beta-Ga2O3 (C2/m), Al on Ga's site next to a vacancy of Ga, charge -1, spin 1, on the Ga site with 4 O at a mean 1.84 Å and the Ga site with 4 O at a mean 1.84 Å, about C2h symmetry, nucleus: Ga with 6 O at 1.92 to 2.09 Å, 1.97 Å from the atom with the most spin, mean of 4 alike by PBEsol on HSE06 geometries (remark: the isotropic part lacks core polarization) → isotropic hyperfine parameter a(⁶⁹Ga) -46.6 MHz, dipolar hyperfine coupling T(⁶⁹Ga) (A∥ = A_iso + 2T) 0.08 MHz
wurtzite gallium(III) nitride, (Mg_Ga + v_Ga) complex, charge -1, spin 3/2, about C1 symmetry, nucleus: Ga with 4 N at 1.93 to 1.95 Å, 5.15 Å from the atom with the most spin by PBEsol on HSE06 geometries (remark: the isotropic part lacks core polarization) → isotropic hyperfine parameter a(⁶⁹Ga) -27.7 MHz, dipolar hyperfine coupling T(⁶⁹Ga) (A∥ = A_iso + 2T) 1.07 MHz